Crystal, Case, Theory, Remark, "Segregation energy at the most stable site, relative to a substitutional site in bulk IrAl (negative = favorable segregation) [eV]"
Σ3 (111)[1-10] symmetric tilt CSL boundary in CsCl-type IrAl with Ir substituted by Zn, solute concentration at the boundary of 1 atom/0.62 nm², PBEsol, not checked against measurements, -1.16